Calculations on C5Cl3MnO5Sn (P2_1/c) (+2% (001) biaxial strain, out-of-plane dimension fixed) with DFT-r2SCAN yield a conduction-band effective mass of 2.01 m_0.
With DFT-PBEsol, we obtain for Ba2BiTaO6 (C2/m) (-1.5% biaxial strain in the (010) plane) (remark: doubtful) a conduction-band effective mass of 0.47 m_0.